First-principles data

r2SCAN on r2SCAN+rVV10 geometries run on a free-standing (-111) film of 6 cation layers cut from monoclinic (P21/c) HfO2, bare, doped with 1 Si for Hf per 44 Å² cell, dopants in the second cation layer (remark: the same calculation in r2SCAN+rVV10 missed its lab check) finished: segregation energy, E(Si at this site) − E(Si at slab center) = -0.095 eV per Si